Crystal  Symmetry  Case  Theory  Remark  ΔHf [eV/atom]  expt.
orthorhombic ordered TlCl0.5Br0.5  Amm2, no. 38  -  DFT (PBE)  -  -0.96  -
Cs4PtPd  R-3m  -  r2SCAN meta-GGA  -  -0.03  -
orthorhombic CaTi2Mn2O9  Pmmn, no. 59  -  PBE+U  -  -2.74  -
rhombohedral CrFeCo4Ge2  R-3m, no. 166  -  DFT (PBEsol)  -  -0.18  -
hexagonal MoReS2Se2  P-6m2, no. 187  -  PBE+D3(BJ)  -  -0.53  -
hexagonal TaMoN2  P-6, no. 174  -  RPBE  doubtful: it includes the strain energy of another functional's geometry  -0.54  -
Mn2CoNi  P4/mmm  -  WC  doubtful: it includes the strain energy of another functional's geometry  0.06  -
tetragonal IrNi2  I4/mcm, no. 140  -  revPBE  doubtful: it includes the strain energy of another functional's geometry  0.37  -
TaMoSe4  -  sheet  DFT-LDA  doubtful: it includes the strain energy of another functional's geometry  -0.69  -
monoclinic SiC  Cm, no. 8  -  PET-MAD-S 1.6 (machine-learned potential)  -  0.63  SiC (cubic, beta, F-43m): formation enthalpy = -65.3 kJ/mol (298.15 K)
orthorhombic MgSnAs2  Ima2, no. 46  -  r2SCAN meta-GGA  doubtful: it includes the strain energy of another functional's geometry  -0.09  -
tetragonal BaReSbBi  I4/mmm, no. 139  -  MACE-MPA-0 (machine-learned potential)  -  -0.01  -